PBEsol+DMFT at 600 K, paramagnetic gives Mn7O8 (space group Fm-3m) (double counting: following, kelvin: 600) a charge gap of the paramagnetic DMFT solution of 3.2 eV, a DMFT long-time local moment along one axis in the paramagnetic state, maximum over sites of 4.8 μ_B and a maximum DMFT instantaneous local moment √⟨m_z²⟩ of 4.84 μ_B.
Measurements on GaO(OH) (orthorhombic, Pnma) find a density of 5.2 g/cm³. r2SCAN+rVV10 predicts that β-GaO(OH) has a calculated density of 5.47 g cm⁻³, an energy relative to competing phases of 10 meV per atom and a cohesive energy of 4.54 eV atom⁻¹.
DFT (r2SCAN) predicts that Zr2TiO3 (space group P-6) has a net spin moment of 0.00 μB per atom.
the RPA on formation and cohesion (on PBEsol's orbitals) predicts that YCoAl2 (space group Cmcm) has an E_coh (RPA) of 4.21 eV atom⁻¹.
DFT-PBE gives Al3VO6 (space group R-3) a net spin moment of 0.00 μB per atom.
diffusion Monte Carlo on cohesion (with LDA's fixed nodes) gives ZrNCl (space group R-3m) a diffusion Monte Carlo cohesive energy of 6.11 eV atom⁻¹.
r2SCAN+U+rVV10 gives CrVI3Cl (space group C2/c) a calculated E_g (direct) of 1.40 eV.
r2SCAN+rVV10 gives MnAlSb2O6 (space group P-1) a calculated density of 4.87 g cm⁻³, an energy relative to competing phases of 34 meV per atom and a cohesive energy of 5.06 eV atom⁻¹.
DFT (r2SCAN) predicts that AgSnTe2 (space group R-3m) has a center of gravity of the occupied Ag d-projected DOS of -4.23 eV.
DFT (r2SCAN) predicts that Ag2NiCoO4 (space group P2/m) has a formation enthalpy of -0.90 eV atom⁻¹.
DFT (r2SCAN) gives LaIr2Sn2 (space group P4/nmm) a modulus of rigidity of 38 GPa and a Young's modulus of 104 GPa.
r2SCAN linear response gives NaMnAlAs2 (space group P-4m2) a Weiss constant θ from linear-response J_ij of -547 K.
r2SCAN+rVV10 predicts that Na2Sb2(C2O4)F6 (space group C2/c) has a net spin moment of 0.00 μB per atom.
PBE+U gives Ni4O5 (space group C2/m) (remark: the magnetic order is undecided) a largest local moment of 1.75 μ_B, a magnetization of 0.00 T, an absolute value of the spin polarization at E_F of 100 % and an energetic preference for ferromagnetism over the lowest-lying alternative ordering of -15 meV per magnetic atom.
DFT (r2SCAN) predicts that M-type GdTaO4 (space group C2/c) has a formation enthalpy of -3.51 eV atom⁻¹.
DFT-PBEsol gives EuCu2Ge2 (space group I4/mmm) an energy to promote an f electron to empty band states (Hubbard-I limit) of 0.2 eV.